Simulation summary

formula	symmetry	functional	formation energy [eV/atom]
Tm2Cu(SO4)2(TeO3)2	P-1	r2SCAN	-2.00
RbNbTe2	No. 187	r2SCAN+rVV10	-0.77
α-Ni2P2O7	No. 14	r2SCAN+U	-2.10
SrCrF4	No. 140	r2SCAN+U	-3.50
AgTiF5	No. 71	r2SCAN	-2.96
Sr2PdTiO6	No. 87	r2SCAN	-2.54
Mg2GaSbN4	Pmn21	r2SCAN	-0.56
leonardsenite (MgAlF5·2H2O)	-	r2SCAN	-2.57
ilmenite CdSnO3	-	r2SCAN	-1.64
PtSnSe	No. 29	r2SCAN	-0.64
Sc2Pd3Cu	P-3m1	r2SCAN	-0.72
Ba6SeS5	No. 12	r2SCAN+rVV10	-2.44